## Co3Ag (space group P-6m2, No. 187)
DFT-PBEsol results
E_f: 0.26 eV atom⁻¹

## LaRhAsO (space group P4/nmm, No. 129)
DFT-HSE06 results
remark: doubtful: it includes the strain energy of another functional's geometry
E_f: -2.14 eV atom⁻¹

## Sn3Pt2S10 (space group C2/m, No. 12)
mBEEF results
remark: doubtful: it includes the strain energy of another functional's geometry
E_f: -0.42 eV atom⁻¹

## Mn4Al4Si3Ge (space group I4mm)
DFT-r2SCAN results
remark: doubtful: it includes the strain energy of another functional's geometry
E_f: -0.24 eV atom⁻¹

## Hf2ZrNbN4 (space group R-3m, No. 166)
PET-OMat-S (machine-learned potential) results
E_f: -1.62 eV atom⁻¹

## Sc6ZnAl5 (space group Cmmm, No. 65)
DFT-r2SCAN results
E_f: -0.49 eV atom⁻¹

## Si3CSn2 (space group Cm, No. 8)
DFT-r2SCAN results
E_f: 0.27 eV atom⁻¹

## SrGa4O7 (space group C2/c, No. 15)
SevenNet-0 (machine-learned potential) results
E_f: -2.13 eV atom⁻¹

## BaScCuTe3 (space group P21/m)
SevenNet-l3i5+D3(BJ) (machine-learned potential) results
E_f: -1.15 eV atom⁻¹

## CoRuCu10 (space group Cm, No. 8)
DFT-r2SCAN results
E_f: 0.12 eV atom⁻¹

## LaLuO2Bi2S4 (space group Imma, No. 74)
r2SCAN+D3(BJ) results
E_f: -1.98 eV atom⁻¹

## TaW (space group P-1)
mBEEF results
remark: doubtful: it includes the strain energy of another functional's geometry
E_f: -0.06 eV atom⁻¹